Simulation summary

According to r2SCAN+rVV10, the band of the umbrella of CH3 bonded to Si (3 modes per cell) at the reacting site before the step O-SiMe3* + SiCl4 → O-SiCl3* + SiMe3Cl (earlier: SiMe3(NMe2) binds at O-H and loses NMe2 as HNMe2) on α-cristobalite SiO2(101) surface with 4.9 single silanol groups per nm² (1.6 nm² per periodic cell) (remark: such values missed their lab check in r2SCAN+rVV10) has an intensity-weighted mean harmonic frequency of 1272 cm-1 and a harmonic wavenumber after deuteration (H → D) of 1013 cm-1.